Computed values

We ran optB88-vdW+U on Ag2ZnSiTe4 in I-4 and found that its V/N is 30.4 A^3/atom.

When Pd2FeMn3 in P4/mmm, no. 123 is calculated with DFT-PBEsol, the total magnetic moment per atom is 1.88 μB/atom.

We ran DFT-HSE06 on PdFe3 in Pmmn, no. 59 and found that its ΔH_f is -0.13 eV atom⁻¹.

When SiO2 (quartz, P3121) is measured, the band gap is 9.0 eV (approximate). We ran DFT (LDA) on SiO2 in I41/amd and found that its calculated band-gap energy is 6.26 eV.

When HfMnAu6 in C2/m is calculated with OFR2, the density of states N(E) averaged over approximately E_F ± 0.2 eV is 0.379 states/eV per atom, the spin polarization near E_F is -11.05 % and the largest on-site spin moment is 4.121 Bohr magnetons.

We ran DFT-HSE06 on La6LuSe8 in Fm-3m and found that its density of states N(E) averaged over approximately E_F ± 0.4 eV is 0.370 states/eV per atom, its G_VRH is 35.75 GPa, its Young's modulus (Voigt–Reuss–Hill average) is 90.48 GPa, its elastic stiffness c11 is 156.9 GPa, its elastic stiffness c12 is 18.05 GPa and its elastic stiffness c44 is 22.15 GPa.

When TaYMgCaO6 in F-43m, no. 216 is calculated with DFT-HSE06, the V/N is 11.9 A^3/atom.

When Ag3RhCa4 in R-3m, no. 166 is calculated with PET-MAD-S 1.6 (machine-learned potential), the bulk modulus is 49 GPa.